ScHf2Zn9 intermetallic (C2/m, no. 12) by DFT (r2SCAN) -> lattice constant a 8.961 Å, lattice constant b 5.169 Å, lattice constant c 8.723 Å, density 8.669 g/cm³, mean distance to the nearest neighbour 2.637 Å, β of the conventional cell 110.1 °
FeNi7 intermetallic (P-6m2, no. 187), substitutional silver on the nickel site (site 1 of 4), Ag doping level: 14.3% by DFT-PBEsol -> lattice constant a 2.532 Å, lattice constant c 16.40 Å, mean distance from the doped site to its 12 nearest neighbours 2.640 Å, change in volume per atom 8.614 %
hafnium iron nickel silicide HfFeNiSi2 (I-4m2, no. 119), substitutional zinc on the silicon site, on 1 of 10 sublattice sites by DFT (r2SCAN) -> lattice constant a 3.730 Å, lattice constant c 9.603 Å, mean distance from the doped site to its 5 nearest neighbours 2.329 Å, change in volume per atom 0.784 %
IrCu3Al6 intermetallic (P3m1, no. 156) by DFT (r2SCAN) -> lattice constant a 4.154 Å, lattice constant c 9.983 Å, density 6.062 g/cm³, mean distance to the nearest neighbour 2.463 Å, shortest distance between two atoms 2.420 Å
Sc5CoZn4 intermetallic (P4/mmm, no. 123) by DFT (r2SCAN) -> lattice constant a 3.283 Å, lattice constant c 16.62 Å
Ag3ZnAl6 intermetallic (P-3m1, no. 164) by DFT-PBEsol -> lattice constant a 2.931 Å, lattice constant c 21.67 Å, density 5.674 g/cm³, mean distance to the nearest neighbour 2.737 Å, shortest distance between two atoms 2.709 Å
Sc3Pd2In4 intermetallic (P3, no. 143), substitutional hafnium on the scandium site, on 1 of 9 sublattice sites by DFT (r2SCAN) -> lattice constant a 7.686 Å, lattice constant c 3.591 Å, mean distance from the doped site to its 13 nearest neighbours 3.166 Å, change in volume per atom -0.056 %
ordered Ba0.5Ca0.5SnO3 (Pmn2_1, no. 31) by hybrid DFT (HSE06) -> lattice constant a 8.063 Å, lattice constant b 5.775 Å, lattice constant c 5.705 Å
Sb2Te3 (Fdd2, no. 43) by DFT (r2SCAN) -> lattice constant a 13.40 Å, lattice constant b 13.57 Å, lattice constant c 7.869 Å
TiRuNiAl intermetallic (F-43m, no. 216), substitutional copper on the nickel site, on 1 of 8 sublattice sites by DFT (r2SCAN) -> lattice constant a 5.968 Å, mean distance from the doped site to its 8 nearest neighbours 2.589 Å, change in volume per atom 0.449 %
yttrium zinc telluride Y6ZnTe2 (P-62m, no. 189) by DFT (r2SCAN) -> lattice constant a 8.405 Å, lattice constant c 4.073 Å
B2 CoGa (Pm-3m, no. 221), substitutional tungsten on the gallium site, on 1 of 16 sublattice sites by DFT (r2SCAN) -> lattice constant a 2.865 Å, mean distance from the doped site to its 8 nearest neighbours 2.468 Å, change in volume per atom 2.236 %
NbS3-I (P-1), V substituting for Nb (site 1 of 2), 1 in 8 by r2SCAN+rVV10 -> lattice constant a 4.979 Å, lattice constant b 6.725 Å, lattice constant c 9.159 Å, mean distance from the doped site to its 8 nearest neighbours 2.479 Å, change in volume per atom -1.040 %
Ti8CN4 (R-3m), Nb substituting for Ti (3-fold site), 1 in 16 by DFT-PBEsol -> lattice constant a 5.960 Å, lattice constant c 14.55 Å, mean distance from the doped site to its 3 nearest neighbours 2.147 Å, change in volume per atom 0.493 %
GeSi5 (Cc, no. 9), substitutional boron on the silicon site (site 3 of 5), on 1 of 60 sublattice sites by DFT (r2SCAN) -> lattice constant a 6.679 Å, lattice constant b 11.57 Å, lattice constant c 6.682 Å, mean distance from the doped site to its 4 nearest neighbours 2.080 Å, change in volume per atom -1.264 %
YZrCoNiAl (Pmm2) by DFT (r2SCAN) -> lattice constant a 4.110 Å, lattice constant b 5.302 Å, lattice constant c 7.870 Å, density 6.288 g/cm³, mean distance to the nearest neighbour 2.561 Å, mean distance from Y to its 15 nearest neighbours 3.090 Å
SnI2O6F2, substitutional chlorine on the oxygen site (site 1 of 3) in a sheet, on 1 of 18 sublattice sites by hybrid DFT (HSE06) -> lattice constant a 5.612 Å, lattice constant b 6.360 Å, height between the outermost atoms 3.760 Å, change in area per atom 3.729 %
V4CP2N (P-3m1, no. 164) by DFT (r2SCAN) -> lattice constant a 3.060 Å, lattice constant c 10.82 Å
Pt5In intermetallic (Cmmm, no. 65) by DFT (r2SCAN) -> lattice constant a 4.022 Å, lattice constant b 11.96 Å, lattice constant c 3.962 Å, density 19.00 g/cm³, mean distance to the nearest neighbour 2.791 Å, shortest distance between two atoms 2.777 Å
Ti6V2CN3 (Cm, no. 8), substitutional tin on the titanium site (site 1 of 6), on 1 of 18 sublattice sites by DFT (r2SCAN) -> lattice constant a 9.738 Å, lattice constant b 4.020 Å, lattice constant c 8.528 Å, mean distance from the doped site to its 3 nearest neighbours 2.358 Å, change in volume per atom 1.259 %
yttrium tungsten carbide YWC2 (Pnma, no. 62) by DFT (r2SCAN) -> lattice constant a 5.721 Å, lattice constant b 3.379 Å, lattice constant c 10.77 Å, density 9.465 g/cm³, mean distance to the nearest neighbour 2.149 Å, shortest distance between two atoms 2.023 Å
K2NaIrCl6 (I4/m) by DFT (r2SCAN) -> lattice constant a 6.977 Å, lattice constant c 10.29 Å
PdNF (P-1, no. 2), substitutional oxygen on the fluorine site, on 1 of 12 sublattice sites by DFT-PBEsol -> lattice constant a 3.025 Å, lattice constant b 5.003 Å, lattice constant c 5.603 Å, mean distance from the doped site to its nearest neighbour 1.955 Å, change in volume per atom -1.010 %
CaTi2O4-type MgAl2O4, substitutional antimony on the aluminum site, on 1 of 12 sublattice sites by hybrid DFT (HSE06) -> lattice constant a 2.821 Å, lattice constant b 9.281 Å, lattice constant c 9.558 Å, mean distance from the doped site to its 6 nearest neighbours 2.200 Å, change in volume per atom 5.298 %